Computed values

harmonic transition-state theory on optB88-vdW//rev-vdW-DF2 run on reaction Ni(iPr-dad)* → Ni* + iPr-dad* on Al-terminated NiAl(100), iPr-dad: 1,4-diisopropyl-1,4-diazabutadiene (remark: the same calculation in rev-vdW-DF2 missed its lab check on barriers; the saddle has no imaginary mode on a rigid slab; the barrier may be too low, as DFT didn't follow the whole path; an earlier saddle may be higher) finished: log10 of the forward rate constant in s⁻¹ (200 °C) = 5.7, log10 of the forward rate constant in s⁻¹ (300 °C) = 6.9, log10 of the forward rate constant in s⁻¹ (400 °C) = 7.7, log10 of the backward rate constant in s⁻¹ (300 °C, per site at unit coverages) = 2.4
PBEsol ΔSCF on r2SCAN+rVV10 geometries run on bare anatase TiO2(101), C atom (bonded to 3 H and C) of intact adsorbed EtOH, coverage 0.86 per nm² finished: core-level C 1s binding energy (from the vacuum level of the adsorbate-free surface, calibrated to one measured line) = 290.37 eV